formula & case & theory & remark & result \\
\hline
Mo(110)-(2×1) with 0.5 ML of O in threefold hollow sites & Co atom (in C12H10Co2O6; bonded to 6 C and Co) of reacted dicobalt hexacarbonyl tert-butylacetylene (rearranged), coverage 0.55 per nm² & RPBE ΔSCF on r2SCAN+rVV10 geometries & its lab check passed, but had no case like this; its calibration, in a metal, may not carry over; other products may be lower; less sure for a transition metal in a compound & binding energy of the Co 2p3/2 photoemission line (zero at the Fermi level, calibrated using one measured line) 780.54 eV \\
SiO$_2$(101) (α-cristobalite, single SiOH: 4.9 nm⁻²) & Co atom (in CHCoO2; bonded to 2 O and C, and to 2 O of the surface) of the adsorbed product of the step O-Co(C5H5)* + HCOOH → O-Co(O2CH)* + CpH (earlier: CoCp2 binds at O-H and loses Cp as CpH), coverage 0.61 per nm² & r2SCAN ΔSCF on r2SCAN+rVV10 geometries & its lab check passed, but had no case like this; its calibration, in a metal, may not carry over; the product may have lower forms; less sure, as electrons probably drifted into a level that the hole pulls down; about the mean of a spin-split line; functionals disagree widely; less sure for a transition metal in a compound & Co 2p3/2 core ionization energy (relative to the vacuum level of the surface with no adsorbate, calibrated using one experimental peak) 787.73 eV \\